Ti₃TaMo₈ (Immm)
functional: PET-OMat-S (machine-learned potential)
formation energy from the elements: -0.2 eV atom⁻¹

Ba₄NiPt₇P₁₂ (P-1)
functional: DFT-PBEsol
formation energy from the elements: -0.9 eV atom⁻¹

ZrV3C4 (R-3m)
functional: PET-MAD-S 1.6 (machine-learned potential)
formation energy from the elements: -0.6 eV atom⁻¹

NbCr (Pm-3m)
functional: DFT (LDA)
remark: doubtful: it includes the strain energy of another functional's geometry
formation energy from the elements: 0.1 eV atom⁻¹